DFT results

the aqueous PO(OH)2-OSi(OH)3 + HF reaction (P–O cleavage, cluster model of phosphosilicate glass) (associative attack at 1 molar etchant, with 3 more water molecules included explicitly) was studied in r2SCAN-D4/SMD//B3LYP-D4 (remark: this method missed its lab check), where its base-10 logarithm of the per-bond Eyring rate in s⁻¹ at 25 °C and an etchant concentration of 1 mol L⁻¹ equals -6.9.